With transition-state theory on rev-vdW-DF2//r2SCAN+rVV10, we obtain for the reaction N-H* + MoOF4 → N-MoF4(OH)* on amorphous Si₃N₄ with surface densities of 4.3 NH₂ and 4.3 NH per nm² (supercell area 1.16 nm², p_gas = 10 Pa) (remark: this method missed its lab check on sticking probabilities; a higher saddle may lie on the way; an electron probably moves on adsorption; its edge-sharing tetrahedra may be unusually reactive; one patch of a glass that a learned potential made; the product can fall back, so it assumes a further step that takes 1 s; the saddle may be that of another motion; the slab has a lower form; with estimated vibrations) a common logarithm of the net per-site reaction rate in s⁻¹ at 150 °C, competition from other reactions ignored of -13.1, a common logarithm of the net per-site reaction rate in s⁻¹ at 250 °C, competition from other reactions ignored of -11.7, a common logarithm of the net per-site reaction rate in s⁻¹ at 350 °C, competition from other reactions ignored of -11.9 and a common logarithm of the net per-site reaction rate in s⁻¹ at 450 °C, competition from other reactions ignored of -12.0.
Calculations on the reaction Ru(EtCp)2 → C14H17Ru* + H* (by C-H scission; Ru(EtCp)2 = bis(ethylcyclopentadienyl)ruthenium) at a full inhibitor layer of HCOOH (bound by HCOOH → CHO2* + ½ H2; 7.6 per nm²), less one molecule per cell, on bare ruthenium(0001) (supercell area 1.57 nm², p_gas = 10 Pa) with transition-state theory on rev-vdW-DF2//r2SCAN+rVV10 (remark: not checked against measurements; an unconfirmed saddle; assumes that the H is carried off; with estimated vibrations) yield a common logarithm of the net per-site reaction rate in s⁻¹ at 150 °C, competition from other reactions ignored of -8.3, a common logarithm of the net per-site reaction rate in s⁻¹ at 250 °C, competition from other reactions ignored of -7.1 and a common logarithm of the net per-site reaction rate in s⁻¹ at 350 °C, competition from other reactions ignored of -6.2.
Calculations on the reaction Mo(CO)6 → Mo(CO)5* + CO at a full inhibitor layer of butyl(dimethylamino)dimethylsilane (bound by SiMe2(nBu)(NMe2) + H* → SiC6H15* + C2H7N; 2.1 per nm²), less one molecule per cell, on amorphous SiO₂ with 4.1×10¹⁴ OH/cm² (supercell area 1.45 nm², p_gas = 10 Pa) with transition-state theory on HSE06-D3(BJ)//r2SCAN+rVV10 (remark: not checked against measurements; one patch of a glass that a learned potential made; the slab has a lower form; with estimated vibrations) yield a common logarithm of the net per-site reaction rate in s⁻¹ at 150 °C, competition from other reactions ignored of -9.8, a common logarithm of the net per-site reaction rate in s⁻¹ at 250 °C, competition from other reactions ignored of -7.9 and a common logarithm of the net per-site reaction rate in s⁻¹ at 350 °C, competition from other reactions ignored of -6.7.
Calculations on the reaction Cl* + MoOCl4 → MoOCl5* (bound by one of its O in the place of that Cl) on chlorinated monoclinic HfO2(-111), with 2.3 terminal Cl and 6.9 bridging Cl per nm² (1.31 nm² cell, gas at 10 Pa) with transition-state theory on optB88-vdW//r2SCAN+rVV10 (remark: r2SCAN+rVV10 missed its lab check on sticking probabilities; includes the strain of a crowded layer; the product can fall back, so it assumes a further step that takes 1 s) yield a common logarithm of the net per-site reaction rate in s⁻¹ at 150 °C, competition from other reactions ignored of -11.9, a common logarithm of the net per-site reaction rate in s⁻¹ at 250 °C, competition from other reactions ignored of -12.2, a common logarithm of the net per-site reaction rate in s⁻¹ at 350 °C, competition from other reactions ignored of -12.4 and a common logarithm of the net per-site reaction rate in s⁻¹ at 450 °C, competition from other reactions ignored of -12.6.
With transition-state theory on optB88-vdW//r2SCAN+rVV10, we obtain for the reaction MoOCl4 → MoOCl3* + Cl* at a full inhibitor layer of trimethoxy(propyl)silane (bound by Si(nPr)(OMe)3 → SiC5H13O2* + CH2O* + ½ H2; 2.0 per nm²) on bare molybdenum(110) (supercell area 1.54 nm², p_gas = 10 Pa) (remark: not checked against measurements; an unconfirmed saddle; the inhibitors move aside, over an unknown barrier; the product can fall back, so it assumes a further step that takes 1 s; with estimated vibrations) a common logarithm of the net per-site reaction rate in s⁻¹ at 250 °C, competition from other reactions ignored of -0.5, a common logarithm of the net per-site reaction rate in s⁻¹ at 400 °C, competition from other reactions ignored of -0.4 and a common logarithm of the net per-site reaction rate in s⁻¹ at 550 °C, competition from other reactions ignored of -0.3.
Calculations on the reaction Ru(EtCp)2 → C14H17Ru* + H* (by C-H scission; Ru(EtCp)2 = bis(ethylcyclopentadienyl)ruthenium) at a full inhibitor layer of acetic acid (bound by AcOH → C2H3O2* + ½ H2; 6.7 per nm²), less one molecule per cell, on bare copper(111) (supercell area 1.48 nm², p_gas = 10 Pa) with transition-state theory on optB88-vdW//r2SCAN+rVV10 (remark: not checked against measurements; an unconfirmed saddle; assumes that the H is carried off; the inhibitors move aside, over an unknown barrier; with estimated vibrations) yield a common logarithm of the net per-site reaction rate in s⁻¹ at 150 °C, competition from other reactions ignored of -11.6, a common logarithm of the net per-site reaction rate in s⁻¹ at 250 °C, competition from other reactions ignored of -9.5 and a common logarithm of the net per-site reaction rate in s⁻¹ at 350 °C, competition from other reactions ignored of -8.0.
With transition-state theory on r2SCAN+rVV10, we obtain for the reaction [O]* + Mo(CO)6 → [O]Mo(CO)5* + CO at a full inhibitor layer of CF3COOH (bound by CF3COOH → C2OF3* + O* + ½ H2; 3.4 per nm²) on bare tungsten(110) (supercell area 1.48 nm², p_gas = 10 Pa) (remark: not checked against measurements; no saddle was found; the products lie above the transition state; with estimated vibrations) a common logarithm of the net per-site reaction rate in s⁻¹ at 150 °C, competition from other reactions ignored of -9.0, a common logarithm of the net per-site reaction rate in s⁻¹ at 250 °C, competition from other reactions ignored of -6.8 and a common logarithm of the net per-site reaction rate in s⁻¹ at 350 °C, competition from other reactions ignored of -5.3.
With transition-state theory on optB88-vdW//r2SCAN+rVV10, we obtain for the reaction Ru(EtCp)2 → C14H17Ru* + H* (by C-H scission, on the surface's metal atoms; Ru(EtCp)2 = bis(ethylcyclopentadienyl)ruthenium) on clean TiN(100) surface (supercell area 1.16 nm², p_gas = 10 Pa) (remark: r2SCAN+rVV10 missed its lab check on sticking probabilities; assumes that the H is carried off; crowded by its periodic images; its electronic state is in doubt) a common logarithm of the net per-site reaction rate in s⁻¹ at 150 °C, competition from other reactions ignored of -2.0, a common logarithm of the net per-site reaction rate in s⁻¹ at 250 °C, competition from other reactions ignored of -1.8, a common logarithm of the net per-site reaction rate in s⁻¹ at 350 °C, competition from other reactions ignored of -1.6 and a common logarithm of the net per-site reaction rate in s⁻¹ at 450 °C, competition from other reactions ignored of -1.5.
Calculations on the reaction HfCp2Me2 → Hf(C5H5)2Me* + Me* (HfCp2Me2 = bis(cyclopentadienyl)dimethylhafnium) on bare platinum(111) (supercell area 1.07 nm², p_gas = 10 Pa) with transition-state theory on r2SCAN+rVV10 (remark: this method missed its lab check on sticking probabilities; a lower path may exist; a lower, reacted state exists; its electronic state is in doubt; with estimated vibrations) yield a common logarithm of the net per-site reaction rate in s⁻¹ at 150 °C, competition from other reactions ignored of 4.1, a common logarithm of the net per-site reaction rate in s⁻¹ at 250 °C, competition from other reactions ignored of 4.1, a common logarithm of the net per-site reaction rate in s⁻¹ at 350 °C, competition from other reactions ignored of 4.1 and a common logarithm of the net per-site reaction rate in s⁻¹ at 450 °C, competition from other reactions ignored of 4.0.
Calculations on the reaction C3H9OSi* + H* → C3H10OSi at a full inhibitor layer of (diethylamino)trimethylsilane (bound by SiMe3(NEt2) + H* → SiC3H9* + C4H11N; 2.7 per nm²) on amorphous Al₂O₃ with 7.2×10¹⁴ OH/cm² (surface cell area 1.11 nm²) with transition-state theory on ωB97M-V//r2SCAN+rVV10 (remark: r2SCAN+rVV10 missed its lab check on layers' densities and losses; one patch of a glass that a learned potential made; the slab has a lower form) yield a common logarithm of the net per-site reaction rate in s⁻¹ at 150 °C, competition from other reactions ignored of 2.4, a common logarithm of the net per-site reaction rate in s⁻¹ at 250 °C, competition from other reactions ignored of 5.5, a common logarithm of the net per-site reaction rate in s⁻¹ at 350 °C, competition from other reactions ignored of 7.6 and a common logarithm of the net per-site reaction rate in s⁻¹ at 450 °C, competition from other reactions ignored of 9.1.
With transition-state theory on HSE06-D3(BJ)//r2SCAN+rVV10, we obtain for the reaction [C6H6N]* + MoO2Cl2 → Cl* + [C6H6N]MoO2Cl at a full inhibitor layer of aniline (bound by aniline + OH* → C6H6N* + H2O; 2.7 per nm²), less one molecule per cell, on amorphous TiO₂ with 4.1×10¹⁴ OH/cm² (supercell area 1.46 nm², p_gas = 10 Pa) (remark: not checked against measurements; a higher saddle may lie on the way; an unconfirmed saddle; one patch of a glass that a learned potential made; the separated products may be too high; with estimated vibrations) a common logarithm of the net per-site reaction rate in s⁻¹ at 250 °C, competition from other reactions ignored of 4.2, a common logarithm of the net per-site reaction rate in s⁻¹ at 400 °C, competition from other reactions ignored of 4.2 and a common logarithm of the net per-site reaction rate in s⁻¹ at 550 °C, competition from other reactions ignored of 4.1.
Calculations on the reaction hexyne → C6H10* (in which its C bonds to the surface's O; hexyne = 3-hexyne) on hydroxylated monoclinic ZrO₂(1̄11) facet bearing 4.5 bridging OH groups per square nanometer (supercell area 1.33 nm², p_gas = 10 Pa) with transition-state theory on optB88-vdW//r2SCAN+rVV10 (remark: r2SCAN+rVV10 missed its lab check on sticking probabilities; the product can fall back, so it assumes a further step that takes 1 s; with estimated vibrations) yield a common logarithm of the net per-site reaction rate in s⁻¹ at 150 °C, competition from other reactions ignored of -11.5, a common logarithm of the net per-site reaction rate in s⁻¹ at 250 °C, competition from other reactions ignored of -12.2, a common logarithm of the net per-site reaction rate in s⁻¹ at 350 °C, competition from other reactions ignored of -12.7 and a common logarithm of the net per-site reaction rate in s⁻¹ at 450 °C, competition from other reactions ignored of -13.0.
With transition-state theory on rev-vdW-DF2//r2SCAN+rVV10, we obtain for the reaction [C4H9O3P]H* + Hf(NMe2)4 → [C4H9O3P]Hf(NMe2)3* + HNMe2 (Hf(NMe2)4 = tetrakis(dimethylamido)hafnium) at a full inhibitor layer of butylphosphonic acid (bound by BuPO3H2 + OH* → PC4H10O3* + H2O; 4.7 per nm²) on amorphous Ta₂O₅ with 4.7×10¹⁴ OH/cm² (supercell area 1.27 nm², p_gas = 10 Pa) (remark: not checked against measurements; an unconfirmed saddle; one patch of a glass that a learned potential made; the separated products may be too high; the slab has a lower form; with estimated vibrations) a common logarithm of the net per-site reaction rate in s⁻¹ at 150 °C, competition from other reactions ignored of -13.6, a common logarithm of the net per-site reaction rate in s⁻¹ at 250 °C, competition from other reactions ignored of -11.8 and a common logarithm of the net per-site reaction rate in s⁻¹ at 350 °C, competition from other reactions ignored of -10.5.
With transition-state theory on optB88-vdW//r2SCAN+rVV10, we obtain for the reaction Ru(cymene)(chd) → Ru(cymene)* + chd (Ru(cymene)(chd) = (1,3-cyclohexadiene)(p-cymene)ruthenium) on AlN(0001) with 0.75 ML NH₂ + 0.25 ML NH₃ on the surface Al atoms (supercell area 1.00 nm², p_gas = 10 Pa) (remark: r2SCAN+rVV10 missed its lab check on sticking probabilities; a lower path may exist; an upper limit; crowded by its periodic images; from a constrained structure, not a true saddle; the polar slab has an unscreened field; with estimated vibrations) a common logarithm of the net per-site reaction rate in s⁻¹ at 150 °C, competition from other reactions ignored of -21.8, a common logarithm of the net per-site reaction rate in s⁻¹ at 250 °C, competition from other reactions ignored of -18.1, a common logarithm of the net per-site reaction rate in s⁻¹ at 350 °C, competition from other reactions ignored of -15.5 and a common logarithm of the net per-site reaction rate in s⁻¹ at 450 °C, competition from other reactions ignored of -13.6.
With transition-state theory on optB88-vdW//r2SCAN+rVV10, we obtain for the reaction Ru(EtCp)2 → C14H17Ru* + H* (by C-H scission; Ru(EtCp)2 = bis(ethylcyclopentadienyl)ruthenium) on W native oxide, modeled as a-WO₃ with 4.1 OH/nm² (supercell area 1.46 nm², p_gas = 10 Pa) (remark: r2SCAN+rVV10 missed its lab check on sticking probabilities; a by-product's leaving isn't counted; a higher saddle may lie on the way; an unconfirmed saddle; an upper limit; one patch of a glass that a learned potential made; the product can fall back, so it assumes a further step that takes 1 s; with estimated vibrations) a common logarithm of the net per-site reaction rate in s⁻¹ at 150 °C, competition from other reactions ignored of -17.8, a common logarithm of the net per-site reaction rate in s⁻¹ at 250 °C, competition from other reactions ignored of -16.4, a common logarithm of the net per-site reaction rate in s⁻¹ at 350 °C, competition from other reactions ignored of -16.0 and a common logarithm of the net per-site reaction rate in s⁻¹ at 450 °C, competition from other reactions ignored of -15.8.